[LDA] PbTe (11-20) (space group #194), 11.2 Å thick layer (remark: doubtful: it includes the strain energy of another functional's geometry): surface energy γ = 0.5 J m-2
[HISS] Al2BaTe4 (101) (space group #125), 5.2 Å thick layer: valence band maximum below the vacuum level = 5.8 eV
[HISS] NiK2F6 (110) (space group #225), 5.7 Å thick layer: conduction band minimum below the vacuum level = 5.4 eV
[r2SCAN+D4+SOC] In3P2As (100) (space group #31), 10.5 Å thick layer: conduction band minimum below the vacuum level = 4.0 eV